Computed values

Calculations on ZrGeH₃ (Cmcm, orthorhombic) with PBEsol (remark: doubtful: it includes the strain energy of another functional's geometry) yield a ΔHf of -0.33 eV atom⁻¹.
Calculations on Ga2SeS (R3m) with PET-MAD-S 1.6+D3(BJ) (machine-learned potential) yield a ΔHf of -0.76 eV atom⁻¹.
With r2SCAN, we obtain for Al₃PAs₂ (P3m1, trigonal) a ΔHf of -0.66 eV atom⁻¹.
With PBEsol, we obtain for Pb₇S₄Se₃ (R-3m, rhombohedral) (ordering with R-3m symmetry, 43% of pairs unlike) a ΔHf of -0.55 eV atom⁻¹.
Calculations on Nb4ZrN5 (R-3m) with PBE (remark: doubtful: it includes the strain energy of another functional's geometry) yield a ΔHf of -1.33 eV atom⁻¹.
Calculations on ordered Hf₀.₅Zr₀.₅Se₂ (R-3m, rhombohedral) with PBEsol yield a ΔHf of -1.06 eV atom⁻¹.
Calculations on TaW3C2 (P63/mmc) with PBE (remark: doubtful: it includes the strain energy of another functional's geometry) yield a ΔHf of 0.12 eV atom⁻¹.
With SevenNet-0 (machine-learned potential), we obtain for Ga₄Al₂P₃Sb₃ (P-4m2, tetragonal) a ΔHf of -0.27 eV atom⁻¹.
With PBE, we obtain for BaCaAu₂Si₂ (Pmm2, orthorhombic) (remark: doubtful: it includes the strain energy of another functional's geometry) a ΔHf of -0.57 eV atom⁻¹.
With PBE, we obtain for HfC (P6₃/mmc, hexagonal) a ΔHf of -0.75 eV atom⁻¹. In experiments on HfC (B1, Fm-3m), the formation enthalpy is -230.3 kJ/mol (298 K).
With LAK, we obtain for Hf₂SiGeTe₈ (Pmmm, orthorhombic) (remark: doubtful: it includes the strain energy of another functional's geometry) a ΔHf of -0.13 eV atom⁻¹.
Calculations on ordered Ga₀.₅Al₁.₅O₃ (R32, rhombohedral) with MACE-MPA-0 (machine-learned potential) yield a ΔHf of -2.86 eV atom⁻¹.